Calculated properties

Calculations on cubic disodium sulfide (-3% isotropic strain within the (110) plane) with DFT (LDA) yield a strain energy of 8.884 meV per atom and a mean biaxial stress (tension positive) of -2.193 GPa.